crystal; symmetry; case; method; result
TiSe2; -; freestanding sheet, in-plane strain: +2.4%, biaxial; GGA-PBE; "N(E) within ~0.2 eV of EF 0.246 states/eV per atom; strain energy 9.141 meV atom⁻¹; average in-plane stress (tensile positive) 1.741 N/m"
GeSi7; R3, No. 146; shear strain of +2.25% between the [1-100] and [0001] directions; GFN1-xTB (tight binding); "N(E) within ~0.2 eV of EF 0.121 states/eV per atom; strain energy 1.492 meV atom⁻¹; shear stress component 1.019 GPa"